Task: estimate the HSE06 (relaxed in HSE06) result for N on O's site in amorphous In-Zn oxide (In:Zn = 1:2) (remark: a learned potential made the glass; not checked against measurements, and a related check on crystals missed).
Answer: standard deviation over sites of the effective correlation energy U 0.51 eV

Task: estimate the rev-vdW-DF2//r2SCAN+rVV10 result for the reaction [C4H9S]* + Ru(cymene)(chd) → [C4H9S]Ru(cymene)* + chd (Ru(cymene)(chd) = (1,3-cyclohexadiene)(p-cymene)ruthenium) at a full inhibitor layer of butanethiol (bound by BuSH → C4H9S* + ½ H2; 5.7 per nm²), less one molecule per cell, on bare Ru(0001) slab (1.57 nm² cell) (remark: not checked against measurements; from a constrained structure, not a true saddle; its electronic state is in doubt).
Answer: transition-state energy (relative to the separated reactants) 4.58 eV and activation barrier (from the adsorbed state) 5.30 eV

Q: What does transition-state theory on r2SCAN+rVV10 give for tricarbonyl(trimethylenemethane)ruthenium adsorbed on a full inhibitor layer of butylphosphonic acid (bound by BuPO3H2 → PC4H10O3* + ½ H2; 5.9 per nm²) on bare Mo(110) slab (1.54 nm² cell, gas at 10 Pa) (remark: not checked against measurements; with estimated vibrations)?
A: The log10 of the equilibrium fractional coverage by the intact molecule, ignoring reactions (250 °C) is -10.9.

Q: What does r2SCAN give for Zr_Zn in zincite (zinc monoxide) (charge +2) (remark: such values missed their lab check)?
A: The initial-state O 1s binding-energy shift from the perfect crystal (mean over 4 atoms 2.0 Å from the defect's centre) is 1.54 eV and the initial-state O 1s binding-energy shift from the perfect crystal (one atom 3.0 Å from the defect's centre) is 1.09 eV.

Task: estimate the optB88-vdW//rev-vdW-DF2 result for NiCl2(a) + Si(a) → NiCl(a) + SiCl(a) on NiSi2(111) (Si-terminated) (remark: the same calculation in rev-vdW-DF2 missed its lab check; the path may rise further; the barrier may be too low, as DFT didn't follow the whole path; a lower minimum lies just before the saddle; only an estimate, as no saddle converged).
Answer: activation barrier from the separately adsorbed reactants 0.20 eV

Task: estimate the HSE06 on r2SCAN geometries result for an O atom (bonded to 1 In, 1 Ga and 1 Zn; 2.68 Å from the defect) at an O vacancy holding two H (charge 0; as two H on metals; the missing O was bonded to 2 Ga and 1 Zn; nearest metals Zn at 1.8 Å, Ga at 2.0 Å, Ga at 2.2 Å, In at 3.6 Å and Zn at 3.7 Å) in a-InGaZnO4 (cooling rate 270 K/ps) (remark: such values missed their lab check; a learned potential made the glass; includes a lasting rearrangement of the glass).
Answer: quadrupole coupling C_Q of ¹⁷O 5.09 MHz

Task: estimate the RPBE ΔSCF on r2SCAN+rVV10 geometries result for a Si atom (bonded to 4 F, and to N of the surface) of intact adsorbed SiF4 on bare TiN (100) substrate (coverage 0.86 per nm²) (remark: its lab check passed, but had no case like this).
Answer: core-level Si 2p3/2 binding energy (from the Fermi level, calibrated to one measured line) 103.83 eV

Q: What does optB88-vdW//r2SCAN+rVV10 give for the reaction O-H* + TiCl4 → O-TiCl3* + HCl on OH-terminated amorphous HfO2 (6.7 OH nm⁻²) (1.19 nm² cell) (remark: r2SCAN+rVV10 missed its lab check on barriers; includes a surface proton's move; one patch of a glass that a learned potential made; the adsorbed molecule has a nearly broken bond)?
A: The activation barrier (from the adsorbed state) is 0.78 eV.